{"formula": "Al4 Ca1 O7", "sg": "C2/c, monoclinic", "case": "substitutional Ni on the Al site (site 2 of 2), 1 in every 16 substituted", "xc": "r2SCAN meta-GGA", "net μ_spin per cell [μB]": 3, "largest single-site spin moment (m_max) [μB]": 1.965}
{"formula": "Cd3 Te4 Zn1", "sg": "Pm, monoclinic", "case": "neutral Cd vacancy (site 3 of 3), supercell size: 32 atoms", "xc": "r2SCAN meta-GGA", "average outward displacement of the defect's nearest neighbors [angstrom]": -0.225, "maximum host-atom displacement Δr_max [angstrom]": 0.314}